Calculated properties

an O vacancy with added S near the interface of amorphous SiO2 on amorphous InGaZnO4 (model 2), 5.7 Å into the amorphous SiO2 from interface 1
functional: HISS
remark: one site in one model; the same calculation in HSE06 missed its lab check
Fermi level above the amorphous InGaZnO₄ VBM at which charge states +1 and 0 have equal formation energy: 1.11 eV